Calculated properties

We ran r2SCAN+rVV10 on one He atom in amorphous SiOₓ with x = 1.5 (modelled as Si44O66) (at one cell's lowest site, centred 3.01 Å from the nearest atom of the undisturbed glass, closest contact He to O 3.02 Å) (remark: not checked against measurements; the glass is a bond-switching model) and found that its E(host + dissolved gas) − E(host) − E(free gas) is -0.05 eV and its zero-point vibrational energy (ZPVE) correction to the solution energy is 0.01 eV. When the F-Nb pair (F_O–Nb_Zr) in m-zirconium(IV) oxide (ground-state structure at each charge state q) is calculated with DD-r2SCAN (remark: not checked against measurements), the transition level ε(+/0) measured from the VBM is 4.45 eV, the pressure coefficient of ε(+1/0) − EV is 29 meV/GPa and the pressure derivative of the (+1/0) level depth below the conduction-band minimum is -27 meV/GPa. When an O atom (bonded to 3 In and 1 Zn; 3.87 Å from the defect) at an O vacancy (charge +2; the missing O was bonded to 4 In and 1 Zn; nearest metals Zn at 2.3 Å, In at 2.4 Å, In at 2.4 Å, In at 2.5 Å and In at 2.8 Å) in amorphous InZnO_x (In/Zn = 2/1) is calculated with r²SCAN (remark: not checked against measurements; a learned potential made the glass; includes a lasting rearrangement of the glass; without the cell's charged background, about 0.2 eV higher per unit of positive charge; with the core hole its sign may differ), the initial-state oxygen 1s core-electron binding energy minus its mean value in the film without defects is 0.69 eV and the defect-induced initial-state shift in the O 1s binding energy of the same atom is 0.51 eV. We ran r²SCAN on vanadium incorporated on the Mg sublattice in magnesium monoxide (MgO) (spin state with total moment 1 μB for defect charge +2 and 2 μB for defect charge +1) (remark: such energies were too low in their lab check) and found that its vertical emission energy for recombination of a conduction band electron with the defect in charge state +2 is 3.15 eV, its vertical electron photoionization energy of the defect in charge state +1 is 5.46 eV, its vertical transition energy for radiative hole capture, initial charge state +1 is 0.23 eV and its vertical photoionization energy for hole emission from charge state +2 is 2.54 eV. We ran RPBE//r2SCAN+rVV10 on the removal of one surface atom as PdBr2(g) on palladium (111) surface, bare before adsorption, with 5.1 × 10¹⁴ Br atoms/cm² adsorbed (in-plane supercell area: 0.79 nm2) (remark: not checked against measurements; an upper bound; its electronic state is in doubt; r2SCAN+rVV10's magnetism here may be an artefact) and found that its E_removal (easiest site found, any ligands from the surface) is 3.49 eV. When the band of the Hf-N stretch of N bonded to two C and Hf (one mode per cell) at the reacting site after the step (O)2Hf(NEtMe)2* + H2O → (O)2Hf(NEtMe)(OH)* + HNEtMe (earlier: Hf(NEtMe)4 binds at O-H and loses NEtMe as HNEtMe, then the grafted group loses NEtMe as HNEtMe to another O-H) on amorphous SiO2 surface model (OH coverage = 4.1 nm⁻²) (slab model with a cell area of 1.5 nm²) is calculated with r2SCAN+rVV10 (remark: such values missed their lab check in r2SCAN+rVV10; one small patch, and a learned potential made the glass; the product may have lower forms; less sure, as it couples to atoms that were held), the band position (harmonic approximation) is 583 cm⁻¹ and the harmonic wavenumber with deuterium substituted for hydrogen is 508 cm⁻¹. We ran DD-PBE0 on HSE06 geometries on the Si-vacancy pair (Si_Y–Vac_Y) in cubic yttrium sesquioxide (charge -1, spin 1/2, on the Y site with 6 O at a mean 2.28 Å and the Y site with 6 O at a mean 2.28 Å, about C1 symmetry, nucleus: Y with 6 O at 2.24 to 2.33 Å, 4.96 Å from the atom with the most spin) (remark: this charge is never the stable one; the isotropic part lacks core polarization) and found that its isotropic HFCC of ⁸⁹Y is -1.07 MHz and its anisotropic ⁸⁹Y hyperfine parameter b (A∥ = a + 2b) is -0.39 MHz. When the ligand-exchange pathway from Ga(CH3)3 + BBr3 to Ga(CH3)2Br + BBr2CH3 in the gas phase is calculated with ωB97M-V//ωB97X-D3(BJ), the Eckart κ(T) for the highest transition state at T = 100 °C is 1.1, the Eckart κ(T) for the highest transition state at T = 200 °C is 1, the Eckart κ(T) for the highest transition state at T = 300 °C is 1 and the Eckart κ(T) for the highest transition state at T = 400 °C is 1. We ran PBEsol on r2SCAN geometries on Re incorporated on the Si sublattice (Re_Si) in titanium carbosilicide (Ti3SiC2) (P6_3/mmc) (remark: not checked against measurements) and found that its solution energy of Re relative to bulk Re and bulk Si is 2.08 eV. When an N atom (bonded to 1 N at 1.53 Å and 2 Si at 1.81 to 1.86 Å; 0.0 Å from the defect's centre; 3.4 Å into the amorphous Si3N4 from the interface at the N face (000-1) of Al0.25Ga0.75N) at an N dangling bond (backed by two Si) (charge +1; 3.4 Å into the amorphous Si3N4 from the interface at the N face (000-1) of Al0.25Ga0.75N) in a stack of Al0.25Ga0.75N with Si3N4 films on its polar faces is calculated with PBEsol ΔSCF on HSE06 geometries (remark: atoms' shifts narrowly missed their lab check; one small model of the interface; the defect has rebonded away from its first site), the defect-induced shift in the N 1s binding energy of the same atom is 1.51 eV, the contribution of initial-state effects to the nitrogen 1s XPS shift compared with the same atom without the defect is 2.04 eV and the contribution of final-state screening to the nitrogen 1s XPS shift compared with the same atom without the defect is -0.53 eV. We ran optB88-vdW//rev-vdW-DF2 on SiH3N(CH3)2* → N(CH3)2* + SiH3* on silicon-terminated C54-TiSi2(111) with 5.9 preadsorbed I/nm² (periodic surface cell of 1.36 square nanometres) (remark: the same calculation in rev-vdW-DF2 missed its lab check on clean surfaces' barriers; the layer has a lower arrangement that the search missed; the surface itself rearranges; any barrier to entering the layer is left out) and found that its TS energy vs. gas-phase reactant is 0.18 eV. When the Ti-H pair (Ti_Al–H_i) in aluminium nitride (AlN) (charge +1, spin 1/2, about Cs symmetry, nucleus: Al with 4 N at 1.89 to 1.90 Å, 3.2 Å from the atom with the most spin, mean of 2 alike) is calculated with DD-PBE0 on HSE06 geometries (remark: this charge is never the stable one), the e²qQ/h of ²⁷Al is 1.40 MHz and the site spin magnetisation (Voronoi-cell integration) is 0.003 electrons. We ran PBEsol on an isolated [110] wire in vacuum, 0.87 nm in diameter, of cobalt metal (Co) (Fm-3m) (14 atoms per unit cell) and found that its mean bond-length relaxation (d_relaxed − d_ideal)/d_ideal from the ideal cut is -1.5 % and its maximum wire width measured from nucleus to nucleus is 7.2 Å. We ran transition-state theory on RPBE//r2SCAN+rVV10 on the etch step (*N)2(*NH)SiCl + HF(g) → (*N)2(*NH)SiF + HCl(g) (HF replacing Cl) on (0001)-oriented β-Si3N4 covered by NH2 and NH species at respective areal densities of 6.0 and 6.0 per nm² (lateral cell size: 1.50 nm²) (remark: r2SCAN+rVV10 missed its lab check on barriers) and found that its common logarithm of the rate coefficient in s⁻¹ for crossing the barrier from the adsorbed state at 25 °C is -12.4, its common logarithm of the rate coefficient in s⁻¹ for crossing the barrier from the adsorbed state at 250 °C is -1.3 and its common logarithm of the rate coefficient in s⁻¹ for crossing the barrier from the adsorbed state at 600 °C is 4.7. We ran HSE06 on N on O's site next to Ti on Hf's site in HfO2 (Pca21) (charge 0, spin 1/2, on the O site with 3 Hf at a mean 2.10 Å, about C1 symmetry, nucleus: O with 3 Hf at 2.02 to 2.16 Å, 2.69 Å from the atom with the most spin) (remark: this charge is never the stable one; the electron may be partly the host's own) and found that its isotropic ¹⁷O hyperfine constant A_iso is -12.2 MHz, its anisotropic ¹⁷O hyperfine coupling constant b (A∥ = a + 2b) is -6.26 MHz, its eQV_zz/h at the ¹⁷O nucleus is 1.82 MHz, its asymmetry parameter of the electric-field-gradient (EFG) tensor is 0.44, its site spin magnetisation (Voronoi-cell integration) is 0.036 electrons and its local s-channel spin population (PAW-sphere projection) is 0.002 electrons. When diffusion of the pair of substitutional Ti and a vacancy on Si sites in bulk fluorite CoSi2 is calculated with PBEsol (remark: not checked against measurements), the migration energy barrier is 1.96 eV. When La on Zr's site next to Y on Zr's site in ZrSiO4 (I41/amd) (in its lowest form at each charge) is calculated with HSE06 (remark: the supercell may bias an open shell's anisotropy; not checked against measurements), the dE_f/dε_∥ ((001) biaxial strain, tension positive, charge state +1, EF = E_VBM) is -424 meV/%, the rate of change of the formation energy with uniaxial-stress tensile strain along [100], q = +1, Fermi energy at the valence band edge, lowest value over orientations is -223 meV/% and the upper limit over orientations of the formation energy vs. tensile strain slope, uniaxial stress along [100], charge +1, Fermi energy at the valence band edge is -182 meV/%. When an In atom (neighbours O at 2.10, 2.16, 2.19 and 2.20 Å; nearest metal In at 3.16 Å; 1.99 Å from the defect) with the most spin in its sphere at an O vacancy with one H 2.6 Å away (charge 0; as H on metal; the missing O was bonded to 3 In; the metals nearest to the vacant site are In at 2.0 Å, In at 2.1 Å, In at 2.3 Å, Zn at 3.3 Å and Zn at 3.3 Å) in amorphous InZnO_x (In/Zn = 5/1) is calculated with LAK on r2SCAN geometries (remark: not checked against measurements; a learned potential made the glass; it may ionize in a larger cell; the isotropic part lacks core polarization; this form is never the stable one in HSE06), the isotropic hyperfine interaction with the indium-115 nucleus is 3558 MHz, the weakest principal hyperfine coupling to the indium-115 nucleus is 3475 MHz, the principal value of A(¹¹⁵In) with the second-largest magnitude is 3481 MHz and the largest-magnitude principal value of the ¹¹⁵In hyperfine tensor is 3717 MHz. When Hf(CH3)(a) → Hf(a) + CH3(a) on the (100) face of HfN exposing both Hf and N is calculated with RPBE//rev-vdW-DF2 (remark: this method puts whole depositions too far uphill), the surface reaction energy ΔE, each adsorbate in its own cell is 0.47 eV. We ran rev-vdW-DF2 on CH2CH2I adsorbed on Ru(0001) precovered with trimethylenemethane at 2.9 per nm² (1.02 nm² cell, tmm: trimethylenemethane) (remark: an adsorbed state may be short-lived) and found that its q_Bader(ads) is -0.42 e, its Δφ on adsorption is 0.53 eV and its top harmonic vibrational frequency of the adsorbed species is 3116 cm⁻¹. When the F adatom on the (111) surface of aluminium (Al) (Fm-3m) (unreconstructed stepped (332) surface, 13.1 Å wide terraces, close-packed B steps with triangular microfacets, one F at the terrace center every 8.5 Å parallel to the step, each bound to 2 terrace Al) is calculated with PBEsol (remark: converged only to about 0.04 eV), the ΔΦ relative to the clean surface is 0.03 eV. We ran rev-vdW-DF2 on solid Zr2(C12H22N2Si2)2(NMe2)4 (2 formula units per primitive cell of the C2/c molecular crystal) and found that its mean r(Zr–N) is 2.185 Å, its mean r(Zr–C) is 2.745 Å, its mean Zr···Zr distance of bridged pairs is 3.619 Å, its intermolecular d_min(C···H) is 2.80 Å, its shortest intermolecular hydrogen–hydrogen contact distance is 2.25 Å and its shortest intermolecular carbon–carbon contact distance is 3.53 Å. We ran PBEsol ΔSCF on r2SCAN geometries on the Cl-In pair (Cl_Se–In_Zn) in zinc monoselenide (ZnSe) (charge 0, atom: Se with 3 Zn at 2.43 to 2.45 Å and 1 In at 2.72 Å, 2.7 Å from the defect) (remark: such values missed their lab check, which had only other elements) and found that its Se 3d binding energy shift with respect to the pristine bulk is -0.24 eV. We ran r²SCAN on an O atom (bonded to 3 Ga; 2.87 Å from the defect) at interstitial H (charge -1; as H on metal; nearest metals Ga at 1.5 Å, Ga at 2.5 Å, Ga at 2.8 Å, Ga at 3.0 Å and Ga at 3.2 Å) in a-Ga2O3 (remark: not checked against measurements; a learned potential made the glass; usually not the lowest form at this charge; includes a lasting rearrangement of the glass; without the cell's charged background, about 0.2 eV higher per unit of positive charge; with the core hole its sign may differ) and found that its initial-state oxygen 1s core-electron binding energy minus its mean value in the film without defects is -0.50 eV and its defect-induced initial-state shift in the O 1s binding energy of the same atom is -0.84 eV. We ran r²SCAN on the V_In defect at the 30° Shockley partial with In core in indium monophosphide (InP) (F-43m) (Burgers vector 1/6⟨112⟩, line along ⟨110⟩, glide plane (111), core structure: glide set, with its core atoms paired along the line, one defect per 16.7 Å of line) (remark: this method missed its lab check in Si; the core shifts or is rebuilt, so it depends on the defects' spacing; a neighbour fills the vacancy at the core or in the bulk) and found that its binding energy to the dislocation in charge state 0 (positive = attractive) is 1.96 eV. When a Ga atom (bonded to 4 O at 1.84 to 1.90 Å) in amorphous InGaO_x (In/Ga = 2/1) (defect-free, melt-quenched sample 5) is calculated with r2SCAN with semicore states (remark: such values missed their lab check; a learned potential made the glass), the C_Q(⁷¹Ga) is 17.0 MHz. When Al(N(CH3)2)(Me-amd)_ad → Al(Me-amd)_ad + N(CH3)2_ad on a RuAl(110) slab with a mixed Al/Ru top layer (Me-amd: N,N'-dimethylacetamidinate) is calculated with harmonic transition-state theory on r2SCAN+rVV10//rev-vdW-DF2 (remark: the same calculation in rev-vdW-DF2 missed its lab check on barriers; the slab's lower magnetic state isn't used), the log10 of the forward rate coefficient in s⁻¹ at 200 °C is 5.2, the log10 of the forward rate coefficient in s⁻¹ at 300 °C is 6.6, the log10 of the forward rate coefficient in s⁻¹ at 400 °C is 7.6 and the log10 of the backward rate constant in site⁻¹ s⁻¹ at 300 °C and unit coverages is 9.8. When an ordered alloy with In on 1 of 16 Mo sites in Mo (Im-3m) (neutral Mo15In cell of symmetry Pm-3m) is calculated with RPBE, the average lattice constant a (per host unit cell) is 3.195 Å. We ran HSE06-D3(BJ)//r2SCAN+rVV10 on the etch step *LaBr2 + HBr(g) → *LaBr2-Br + H (on 1 O), where Br is shared with La (HBr splitting its H-Br bond; once the site has reacted with 2 HBr) on h-La2O3(0001), bare (lateral cell size: 1.20 nm²) (remark: not checked against measurements; a barrierless path may exist; a lower path may exist; the saddle may be that of another motion) and found that its intrinsic activation barrier (referenced to the adsorbed reactants) is 0.02 eV, its ΔE‡ measured from the separated reactants is -0.42 eV and its reverse activation barrier is 2.01 eV. We ran rev-vdW-DF2 on the band of the wag of NH2 bonded to Ga (one mode per cell) at the reacting site after the step N-H* + SiMe3(NMe2) → N-SiMe3* + HNMe2 on (10-10) surface of GaN with one NH2 group bonded to each outermost gallium and one hydrogen atom to each outermost nitrogen (slab model with a cell area of 1.0 nm²) (remark: the product may have lower forms) and found that its band position (harmonic approximation) is 716 cm⁻¹. When Cl on N's site beside Cl on N's site in free-standing monolayer h-BN is calculated with dielectric-dependent range-separated hybrid r2SCAN (remark: the same atoms are lower as another defect; such values missed their lab check), the transition level ε(0/−) measured from the VBM is 5.90 eV and the defect level ε(0/-1) with respect to the vacuum level is -1.95 eV. When Ge on Si's site with added H near the interface of nitrided SiO2 on the polar faces of 4H-SiC (nitrided SiO2/4H-SiC interface 1 (Si face, (0001)), 3.2 Å into the 4H-SiC) is calculated with HISS (remark: one site in one model; the same calculation in HSE06 missed its lab check), the (+1/-1) charge transition level above the VBM of 4H-SiC is 2.43 eV.